ordered Hg0.25Zn0.75Se (P-43m) by derived from a search for surface states (r2SCAN+rVV10) (remark: may differ on a face or cut of like energy) → semilocal E_g(surface)/E_g(bulk) 95 %
baddeleyite-type TaON by derived from a search for surface states (r2SCAN) (remark: may differ on a face or cut of like energy) → semilocal E_g(surface)/E_g(bulk) 90 %
GaAl2Sb3 (Cc) by derived from a search for surface states (r2SCAN) (remark: may differ on a face or cut of like energy) → semilocal E_g(surface)/E_g(bulk) 68 %
spinel CdSc2Se4 by derived from a search for surface states (r2SCAN+rVV10) → semilocal E_g(surface)/E_g(bulk) 77 %
Ba3Ga4O9 (P-1) by derived from a search for surface states (r2SCAN) → semilocal E_g(surface)/E_g(bulk) 94 %
Y3SbO7 (Cmcm) by derived from a search for surface states (r2SCAN) → semilocal E_g(surface)/E_g(bulk) 75 %
Ca3MoN4 (Pmn21) by derived from a search for surface states (r2SCAN) (remark: may differ on a face or cut of like energy) → semilocal E_g(surface)/E_g(bulk) 63 %
Sr3Zr2O7 (I4/mmm) by derived from a search for surface states (r2SCAN) → semilocal E_g(surface)/E_g(bulk) 98 %